Crystal & Case & Functional & Remark & High-frequency dielectric constant perpendicular to the c axis & ε$_{∞}$ parallel to c \\
\hline
wurtzite ZnO with Na on 25% of the cation sites and Al on 25% of the cation sites & stress-free, one quasi-random Zn24Na12Al12O48 cell & r2SCAN+rVV10 & this method missed its lab check & 3.43 & 3.48 \\